formula	symmetry	functional	theoretical density [g/cm^3]	decomposition energy (negative if stable) [meV/atom]	electronic density of states at the Fermi level N(EF) [per eV per atom]
ZrTi2Ge	Cmcm	GGA-PBEsol	6.18	7	0.65